Calculations on orthorhombic ordered Ga0.6Al0.4P0.8Sb0.2 in Imm2 (+3% biaxial strain in the (001) plane) with DFT (PBEsol) yield a hole mass (harmonic mean over directions) of 0.235 m_e, an energy relative to the unstrained cell of 13.60 meV/atom and a mean in-plane stress, positive in tension of 3.282 GPa.
With DFT (PBEsol), we obtain for orthorhombic HgInLaS3 in Cmcm a hole mass (harmonic mean over directions) of 0.518 m_e.
With DFT (LDA), we obtain for HfO3 in Cmcm (remark: doubtful) a hole mass (harmonic mean over directions) of 3.119 m_e.
Calculations on tetragonal WOBr4 in I4 with r²SCAN+rVV10 (remark: doubtful) yield a hole mass (harmonic mean over directions) of 0.818 m_e.